DFT results

compound; symmetry; functional; result
La4Sb2TeS; Imma, #74; r2SCAN+rVV10; "La 5d PDOS per atom integrated over occupied states 2.1; La 4f PDOS per atom integrated over occupied states 0.2; centre of gravity of the occupied La 4f states with respect to the Fermi energy -2.03 eV; Sb 5s PDOS per atom integrated over occupied states 1.5; centre of gravity of the occupied Sb 5s states with respect to the Fermi energy -9.18 eV; Sb 5p PDOS per atom integrated over occupied states 3.7"
SnW(PO4)2; C2/m, #12; r2SCAN+U; "Sn 5s PDOS per atom integrated over occupied states 1.9; DOS-weighted average of E − E_VBM over occupied Sn 5s states -4.32 eV; Sn 5p PDOS per atom integrated over occupied states 0.8; DOS-weighted average of E − E_VBM over occupied Sn 5p states -5.13 eV; W 5d PDOS per atom integrated over occupied states 3.5; DOS-weighted average of E − E_VBM over occupied W 5d states -4.11 eV"
Tl3SeF; P21/m, #11; r2SCAN+rVV10; "F 2p PDOS per atom integrated over occupied states 5.6; DOS-weighted average of E − E_VBM over occupied F 2p states -4.58 eV"
zirconium cobalt germanide (Zr2Co3Ge2); R3m, #160; r²SCAN; "Zr 4d PDOS per atom integrated over occupied states 3.2; centre of gravity of the occupied Zr 4d states with respect to the Fermi energy -2.70 eV; Co 3d PDOS per atom integrated over occupied states 7.9; centre of gravity of the occupied Co 3d states with respect to the Fermi energy -1.99 eV; Ge 4s PDOS per atom integrated over occupied states 1.4; centre of gravity of the occupied Ge 4s states with respect to the Fermi energy -9.50 eV"
C17H18N2O; P-1; r2SCAN+rVV10; "N 2p PDOS per atom integrated over occupied states 3.4; DOS-weighted average of E − E_VBM over occupied N 2p states -6.47 eV"
lutetium manganese gallium silicide (Lu3Mn3Ga2Si); P-62m, #189; r²SCAN; "Ga 4s PDOS per atom integrated over occupied states 1.1; centre of gravity of the occupied Ga 4s states with respect to the Fermi energy -6.58 eV; Ga 4p PDOS per atom integrated over occupied states 2.7; centre of gravity of the occupied Ga 4p states with respect to the Fermi energy -1.96 eV; Si 3p PDOS per atom integrated over occupied states 3.4; centre of gravity of the occupied Si 3p states with respect to the Fermi energy -3.16 eV"
dialuminum triselenide; P21/c, #14; r2SCAN+rVV10; "Al 3p PDOS per atom integrated over occupied states 1.7; Se 4p PDOS per atom integrated over occupied states 4.6; DOS-weighted average of E − E_VBM over occupied Se 4p states -2.36 eV"
CaGe2S4; Pnma; r²SCAN; "Ge 4s PDOS per atom integrated over occupied states 1.6; DOS-weighted average of E − E_VBM over occupied Ge 4s states -7.88 eV; Ge 4p PDOS per atom integrated over occupied states 1.9; S 3p PDOS per atom integrated over occupied states 4.8; DOS-weighted average of E − E_VBM over occupied S 3p states -2.78 eV"
RbNaSO4; P21/m, #11; r²SCAN; "Rb 4p PDOS per atom integrated over occupied states 6.0; DOS-weighted average of E − E_VBM over occupied Rb 4p states -8.49 eV; S 3p PDOS per atom integrated over occupied states 1.2; DOS-weighted average of E − E_VBM over occupied S 3p states -5.76 eV; O 2p PDOS per atom integrated over occupied states 5.0; DOS-weighted average of E − E_VBM over occupied O 2p states -2.52 eV"
CsYGeS3; P21/m, #11; r2SCAN+rVV10; "Cs 5p PDOS per atom integrated over occupied states 6.0; DOS-weighted average of E − E_VBM over occupied Cs 5p states -8.51 eV; Y 4d PDOS per atom integrated over occupied states 1.8; Ge 4s PDOS per atom integrated over occupied states 1.6; DOS-weighted average of E − E_VBM over occupied Ge 4s states -7.16 eV; Ge 4p PDOS per atom integrated over occupied states 2.1"
cesium iron tin chloride (CsFe2SnCl8); C2/m, #12; r2SCAN+U+rVV10; "Sn 5p PDOS per atom integrated over occupied states 1.2; Cl 3p PDOS per atom integrated over occupied states 5.6; centre of gravity of the occupied Cl 3p states with respect to the Fermi energy -3.13 eV"
Pd-Ag-Au compound PdAgAu6; Amm2, #38; r²SCAN; "Pd 4d PDOS per atom integrated over occupied states 9.5; centre of gravity of the occupied Pd 4d states with respect to the Fermi energy -2.14 eV; Ag 4d PDOS per atom integrated over occupied states 9.9; centre of gravity of the occupied Ag 4d states with respect to the Fermi energy -4.56 eV; Au 5d PDOS per atom integrated over occupied states 9.8; centre of gravity of the occupied Au 5d states with respect to the Fermi energy -4.19 eV"
Pd13Te2; P-1; r²SCAN; "Pd 4d PDOS per atom integrated over occupied states 9.3; centre of gravity of the occupied Pd 4d states with respect to the Fermi energy -2.50 eV; Te 5s PDOS per atom integrated over occupied states 1.7; centre of gravity of the occupied Te 5s states with respect to the Fermi energy -12.43 eV; Te 5p PDOS per atom integrated over occupied states 3.7; centre of gravity of the occupied Te 5p states with respect to the Fermi energy -5.44 eV"
LaCu2InSn; P4/nmm; r²SCAN; "In 5s PDOS per atom integrated over occupied states 1.2; centre of gravity of the occupied In 5s states with respect to the Fermi energy -5.66 eV; In 5p PDOS per atom integrated over occupied states 2.3; centre of gravity of the occupied In 5p states with respect to the Fermi energy -2.63 eV; Sn 5s PDOS per atom integrated over occupied states 1.4; centre of gravity of the occupied Sn 5s states with respect to the Fermi energy -7.67 eV"
BaLa5Ag6; Cmmm; r²SCAN; "Ag 4d PDOS per atom integrated over occupied states 9.7; centre of gravity of the occupied Ag 4d states with respect to the Fermi energy -5.02 eV"
LiNH2SO3; Pca21, #29; r²SCAN; "N 2p PDOS per atom integrated over occupied states 4.3; DOS-weighted average of E − E_VBM over occupied N 2p states -4.01 eV; H 1s PDOS per atom integrated over occupied states 0.5; DOS-weighted average of E − E_VBM over occupied H 1s states -6.73 eV; S 3p PDOS per atom integrated over occupied states 1.3; DOS-weighted average of E − E_VBM over occupied S 3p states -6.37 eV"
Sr2Cr2F10·H2O; Cmce, #64; r2SCAN+U; "Cr 3d PDOS per atom integrated over occupied states 3.9; DOS-weighted average of E − E_VBM over occupied Cr 3d states -1.99 eV; O 2p PDOS per atom integrated over occupied states 5.0; DOS-weighted average of E − E_VBM over occupied O 2p states -4.49 eV; H 1s PDOS per atom integrated over occupied states 0.3; DOS-weighted average of E − E_VBM over occupied H 1s states -7.44 eV"
TiMoAl6; P4/mmm; r²SCAN; "Ti 3d PDOS per atom integrated over occupied states 3.2; centre of gravity of the occupied Ti 3d states with respect to the Fermi energy -1.65 eV; Mo 4d PDOS per atom integrated over occupied states 5.7; centre of gravity of the occupied Mo 4d states with respect to the Fermi energy -2.69 eV; Al 3p PDOS per atom integrated over occupied states 2.1; centre of gravity of the occupied Al 3p states with respect to the Fermi energy -4.16 eV"
Zr3NiPdAuAl3; P-6, #174; r²SCAN; "Zr 4d PDOS per atom integrated over occupied states 3.0; centre of gravity of the occupied Zr 4d states with respect to the Fermi energy -2.17 eV; Ni 3d PDOS per atom integrated over occupied states 8.8; centre of gravity of the occupied Ni 3d states with respect to the Fermi energy -2.41 eV; Pd 4d PDOS per atom integrated over occupied states 9.1; centre of gravity of the occupied Pd 4d states with respect to the Fermi energy -4.05 eV"
sodium bismuth copper oxide (NaBiCu2O4); P4/nmm, #129; r2SCAN+U; "O 2p PDOS per atom integrated over occupied states 5.1; DOS-weighted average of E − E_VBM over occupied O 2p states -2.87 eV"
AgMg4(AsO4)3; I-42d, #122; r²SCAN; "O 2p PDOS per atom integrated over occupied states 5.1; DOS-weighted average of E − E_VBM over occupied O 2p states -3.58 eV"
C8H9CuF8N4Sb; P4/nmm, #129; r2SCAN+rVV10; "F 2p PDOS per atom integrated over occupied states 5.6; DOS-weighted average of E − E_VBM over occupied F 2p states -4.47 eV"
palladium indium selenide (Pd8InSe2); Cm, #8; r²SCAN; "Pd 4d PDOS per atom integrated over occupied states 9.3; centre of gravity of the occupied Pd 4d states with respect to the Fermi energy -2.72 eV; In 5s PDOS per atom integrated over occupied states 1.1; centre of gravity of the occupied In 5s states with respect to the Fermi energy -6.27 eV; In 5p PDOS per atom integrated over occupied states 2.0; centre of gravity of the occupied In 5p states with respect to the Fermi energy -3.38 eV"
gallium bismuth arsenide (Ga4BiAs3); P-43m, #215; r2SCAN+rVV10; "Ga 4s PDOS per atom integrated over occupied states 1.1; centre of gravity of the occupied Ga 4s states with respect to the Fermi energy -7.04 eV; Ga 4p PDOS per atom integrated over occupied states 1.9; Bi 6s PDOS per atom integrated over occupied states 1.5; centre of gravity of the occupied Bi 6s states with respect to the Fermi energy -11.03 eV; Bi 6p PDOS per atom integrated over occupied states 3.3"